Calculated properties

Task: estimate the DFT-r2SCAN result for a (0 0 1)-oriented surface of La5Cu4As4O4Cl2 (space group I4/mmm) (Cl termination above La).
Answer: tensile surface stress τ averaged over in-plane directions 1.3 N/m